La4Ni2Rh (space group Fdd2, orthorhombic) by r²SCAN → resistivity at 300 K (a) 370 μΩ cm, resistivity at 300 K (b) 280 μΩ cm, resistivity at 300 K (c) 360 μΩ cm